At the vdW-DF level, ordered In0.5Al0.5BN2 (P3m1, trigonal) shows a mean electron mass of 0.40 electron masses.

According to r²SCAN, the magnesium zinc sulfide MgZn5S6 (C222, orthorhombic) (-3% [001] uniaxial strain) has a mean electron mass of 0.21 electron masses.

According to GGA-PBEsol, the titanium palladium gallium antimonide Ti2Pd2GaSb (Ama2, orthorhombic) (remark: doubtful: it relaxed to a cell whose proportions differ from the given one's by over 8%) has a mean electron mass of 1.05 electron masses.

At the r²SCAN level, KNbO3 (P4mm) (+2% biaxial strain in the (110) plane) (remark: doubtful) shows a mean electron mass of 0.44 electron masses.

At the HSE06+D3 level, C6H4S4 (P-1, triclinic) (3 GPa) (remark: doubtful) shows a mean electron mass of 1.91 electron masses.

At the GGA-PBEsol level, ordered Ba3Mo0.5W0.5O6 (R-3, rhombohedral) ((10-10) biaxial strain, ε_∥ = +2%, ε_⊥ = 0) (remark: doubtful) shows a mean electron mass of 1.69 electron masses.

At the r2SCAN+rVV10 level, C12H12N2O2 (P-1, triclinic) (3 GPa) shows a mean electron mass of 1.99 electron masses.

According to GGA-PBEsol, ordered Hg0.375Zn0.625S0.875Se0.125 (P3m1, trigonal) (remark: doubtful: the gap is so narrow that the bands may be inverted) has a mean electron mass of 0.07 electron masses.

At the rMS-RPBEl level, hexagonal Be3N2 shows a mean electron mass of 0.34 electron masses.

At the mBEEF level, C4H6N6S3 (C2/c, monoclinic) (remark: doubtful) shows a mean electron mass of 5.75 electron masses.

At the rSCAN level, the lead zinc tungsten oxide Pb2ZnWO6 (I4/m, tetragonal) shows a mean electron mass of 1.44 electron masses.

At the r2SCAN+SOC level, PtHfS3Te (P3m1, trigonal) shows a mean electron mass of 0.68 electron masses.

At the GGA-PBEsol level, the sodium indium iodide NaIn2I3 (Immm, orthorhombic) shows a mean electron mass of 0.34 electron masses.

According to HSE, HgMg2SSe2 (Cmc21, orthorhombic) has a mean electron mass of 0.21 electron masses.

According to GGA-PBEsol, ordered BaS0.2Se0.8 (Immm, orthorhombic) (remark: doubtful) has a mean electron mass of 0.41 electron masses.

According to GGA-PBEsol, 15R-ZnS (R3m) (-1.5% uniaxial strain along [0001]) has a mean electron mass of 0.17 electron masses. In experiments on unstrained ZnS (hexagonal (C6v)), the electron mass is 0.28 m_e (single crystal).